First-principles data

Compound; Symmetry; Theory; Remark; Energy of mixing from Pt3S4Te2 and Pt3S4Se2 in the C2/m structure [meV/atom]
Pt3S4TeSe; Cm; r2SCAN+rVV10; doubtful: it includes the strain energy of another functional's geometry; 2.828